First-principles data

Formula  Space group  System  Theory  Remark  Result
D022 Ni₃Ta  I4/mmm  -3.6% biaxial strain in the (001) plane  DFT-PBEsol  -  density of states within about 0.2 eV of the Fermi energy 0.374 states/eV per atom; average electron speed at the Fermi level 4.456 10⁵ m/s; E_strained − E_unstrained 41.25 meV/atom; avg. in-plane stress (+ = tension) -16.29 GPa
Zn₄Cu₂Cd  I4/mmm  -  SCAN  -  density of states within about 0.2 eV of the Fermi energy 0.279 states/eV per atom
Cu₄HfSc  P4/mmm  -  DFT-PBEsol  -  density of states within about 0.2 eV of the Fermi energy 0.432 states/eV per atom; modulus of rigidity (Hill average) 48.21 GPa; Young's modulus (Voigt–Reuss–Hill average) 128.9 GPa; elastic tensor component C11 152.6 GPa; elastic tensor component C12 125.8 GPa; elastic tensor component C13 105.2 GPa
Au₂GeSTe₂  P3m1  -  MGGAC  -  density of states within about 0.2 eV of the Fermi energy 0.496 states/eV per atom
vanadium ditelluride (VTe₂)  P-3m1  on the lattice of SnTe2  r2SCAN+SOC  -  density of states within about 0.2 eV of the Fermi energy 0.718 states/eV per atom; largest local magnetic moment (spin contribution) 2.078 μ_B; largest orbital moment magnitude on any atom 0.028 μ_B
RuIr7  Fm-3m  -  optB88-vdW  -  density of states within about 0.2 eV of the Fermi energy 0.871 states/eV per atom
Zr₂SSeTe₂  P3m1  at 1 GPa  DFT (LDA)  -  density of states within about 0.2 eV of the Fermi energy 0.294 states/eV per atom
AgNi₂V  P4/mmm  -  DFT-HSE06  -  density of states within about 0.2 eV of the Fermi energy 0.575 states/eV per atom
AlAu₃  Immm  -  DFT-HSE06  -  density of states within about 0.2 eV of the Fermi energy 0.200 states/eV per atom; average electron speed at the Fermi level 11.03 10⁵ m/s
Cd₂Au₂YMg  P-3m1  +1% biaxial strain in the (0001) plane  DFT-PBEsol  -  density of states within about 0.2 eV of the Fermi energy 0.496 states/eV per atom; E_strained − E_unstrained 2.762 meV/atom; avg. in-plane stress (+ = tension) 2.010 GPa
PtCa₃Sr  Pm-3m  -  DFT (LDA)  -  density of states within about 0.2 eV of the Fermi energy 0.636 states/eV per atom
Au₂RhY  I4/mmm  -  rev-vdW-DF2  -  density of states within about 0.2 eV of the Fermi energy 0.320 states/eV per atom; average electron speed at the Fermi level 4.819 10⁵ m/s
SbGa₃N₂As₂  P3m1  -  LAK  doubtful: this method may have relaxed the cell to another structure than the given one  density of states within about 0.2 eV of the Fermi energy 0.199 states/eV per atom
Sn₂GeSi  Pmm2  -2.25% uniaxial strain along [010], other dimensions held  DFT-HSE06  -  density of states within about 0.2 eV of the Fermi energy 0.017 states/eV per atom
NiCa₂  I4/mcm  -  HISS+SOC  -  density of states within about 0.2 eV of the Fermi energy 0.438 states/eV per atom
Pd₇Te  Fm-3m  -  vdW-DF3-opt1  -  density of states within about 0.2 eV of the Fermi energy 1.368 states/eV per atom; modulus of rigidity (Hill average) 34.34 GPa; Young's modulus (Voigt–Reuss–Hill average) 96.77 GPa; elastic tensor component C11 198.7 GPa; elastic tensor component C12 166.7 GPa; elastic tensor component C44 56.96 GPa
NiAs-type titanium monoselenide  -  -1% biaxial strain in the (11-20) plane  DFT-HSE06  -  density of states within about 0.2 eV of the Fermi energy 0.319 states/eV per atom; average electron speed at the Fermi level 2.989 10⁵ m/s; E_strained − E_unstrained 1.071 meV/atom; avg. in-plane stress (+ = tension) -1.609 GPa
Cu₃Ti₅  P-4m2  -  DFT-HSE06  -  density of states within about 0.2 eV of the Fermi energy 0.518 states/eV per atom; spin polarisation of the electronic states near the Fermi level -3.07 %; largest local magnetic moment (spin contribution) 1.159 μ_B
AlNiP  F-43m  -  DFT (LDA)  -  density of states within about 0.2 eV of the Fermi energy 0.181 states/eV per atom; average electron speed at the Fermi level 4.925 10⁵ m/s; modulus of rigidity (Hill average) 51.78 GPa; Young's modulus (Voigt–Reuss–Hill average) 140.1 GPa; elastic tensor component C11 196.3 GPa; elastic tensor component C12 140.1 GPa
Hf₃C₂N  P-3m1  +1.8% shear strain between [0001] and [1-100]  DFT-PBEsol  -  density of states within about 0.2 eV of the Fermi energy 0.160 states/eV per atom; E_strained − E_unstrained 2.505 meV/atom; shearing stress (τ) 3.784 GPa
ScTaC2  R-3m  on the lattice of YTaC2  DFT-PBEsol  -  density of states within about 0.2 eV of the Fermi energy 0.158 states/eV per atom; average electron speed at the Fermi level 6.094 10⁵ m/s; directionally averaged bare plasma frequency 3.534 eV; free-carrier plasma energy in the ab plane 3.656 eV; intraband plasma frequency ωp (E ∥ c) 3.275 eV; bulk resistivity × MFP, directional mean 25.59 10⁻¹⁶ Ω m²
NbTiSr₂O₆  I4/m  +2% uniaxial strain along [110]  AM05  -  density of states within about 0.2 eV of the Fermi energy 0.212 states/eV per atom
Al₂Co₃Zr  P4/mmm  -  DFT-r2SCAN  -  density of states within about 0.2 eV of the Fermi energy 0.499 states/eV per atom
AlB₃As₄  R3m  at 5 GPa  AM05  -  density of states within about 0.2 eV of the Fermi energy 0.119 states/eV per atom